DFT results

| compound | case | method | remark | result |
|---|---|---|---|---|
| amorphous MgSiO3 | reaction Si-O + HBr → Si-Br + H-O of one molecule with one Si-O bond, at one 1.64 Å bond picked for a low transition state, with the attacked Si bonded to 4 O, and the leaving O to 2 Si and 1 Mg at angles of 124° and 130° to the bond | transition-state theory on r²SCAN+rVV10 | not checked against measurements; a learned potential made the glass; other bonds change too; the search is unsure in glasses with a metal; rough, as the saddle's unstable mode wasn't resolved; no tunnelling or back reaction | log10 of the rate per bond in s⁻¹ (in equilibrium with the gas at 1 bar, 400 °C) -10.6; log10 of the rate per bond in s⁻¹ (in equilibrium with the gas at 1 bar, 900 °C) -4.1 |
| a-Si:H with 10 at.% H (H$_{12}$Si$_{108}$ model) | reaction Si-Si + HBr → Si-Br + H-Si of one molecule with one Si-Si bond, one Si–Si bond (2.33 Å) chosen for a low-lying TS, with 4 Si around the attacked atom and 4 Si around the leaving atom, whose other bonds lie at 89°, 111° and 134° to it | transition-state theory on r²SCAN+rVV10 | not checked against measurements; a learned potential made the glass; other bonds change too; some cells of the glass have a lower form; the attacked bond doesn't fully break; no tunnelling or back reaction | log10 of the rate per bond in s⁻¹ (in equilibrium with the gas at 1 bar, 400 °C) 6.9; log10 of the rate per bond in s⁻¹ (in equilibrium with the gas at 1 bar, 900 °C) 6.7 |
| amorphous ZnSnO3 | reaction Sn-O + NH3 → Sn-NH2 + H-O of one molecule with one Sn-O bond, at one 2.06 Å bond picked as typical, with the attacked Sn bonded to 6 O, and the leaving O to 2 Zn and 2 Sn at angles of 91°, 98° and 104° to the bond | transition-state theory on r²SCAN+rVV10 | not checked against measurements; a learned potential made the glass; other bonds change too; may be several orders of magnitude too high; the search is unsure in glasses with a metal; rough, as the saddle's unstable mode wasn't resolved; the attacked bond doesn't fully break; includes a lasting rearrangement of the glass; no tunnelling or back reaction | log10 of the rate per bond in s⁻¹ (in equilibrium with the gas at 1 bar, 25 °C) -31.1 |
| amorphous CaMgSi$_2$O$_6$ network | reaction Si-O + HF → Si-F + H-O of one molecule with one Si-O bond, at a representative 1.67 Å Si–O bond, with the attacked Si coordinated by 4 O, and the leaving O by 2 Si and 1 Ca at 88° and 111° to that bond | transition-state theory on r²SCAN+rVV10 | not checked against measurements; a learned potential made the glass; other bonds change too; the search is unsure in glasses with a metal; rough, as the saddle's unstable mode wasn't resolved; no tunnelling or back reaction | log10 of the rate per bond in s⁻¹ (in equilibrium with the gas at 1 bar, 400 °C) 1.5; log10 of the rate per bond in s⁻¹ (in equilibrium with the gas at 1 bar, 900 °C) 3.2 |
| amorphous La$_2$Si$_2$O$_7$ network | reaction Si-O + NH3 → Si-NH2 + H-O of one molecule with one Si-O bond, at one 1.62 Å bond of the attacked SiO4 unit, selected for low transition-state energy, the leaving O bound to 1 Si and 2 La at 85° and 125° from the bond | transition-state theory on r²SCAN+rVV10 | not checked against measurements; a learned potential made the glass; other bonds change too; the search is unsure in glasses with a metal; the highest of 3 saddles; a higher saddle may lie on the way; no tunnelling or back reaction | log10 of the rate per bond in s⁻¹ (in equilibrium with the gas at 1 bar, 400 °C) 1.2; log10 of the rate per bond in s⁻¹ (in equilibrium with the gas at 1 bar, 900 °C) 3.2 |